DFT results

* Ca3W2N6 (I4/mmm), -3.6% biaxial strain in the (001) plane, other dimensions held: r²SCAN mean distance to the closest neighbouring atom 2.009 Å, smallest first-neighbour distance of tungsten 1.817 Å, longest W bond length in the first coordination shell 1.928 Å
* monoclinic Au2Pd2In (C2/m), keeping the Au2Cu2In lattice: r²SCAN mean distance to the closest neighbouring atom 2.749 Å, ⟨dNN⟩ (Pd site, 12-fold coordination) 2.823 Å
* orthorhombic BaPb3Se4 (Cmmm), keeping the SrPb3Se4 lattice: HSE06 mean distance to the closest neighbouring atom 3.072 Å, ⟨dNN⟩ (Ba site, 6-fold coordination) 3.162 Å
* tetragonal Sr2ScPO6 (I4/mmm), keeping the Sr2ScSbO6 lattice: r²SCAN mean distance to the closest neighbouring atom 2.049 Å, ⟨dNN⟩ (P site, 6-fold coordination) 1.801 Å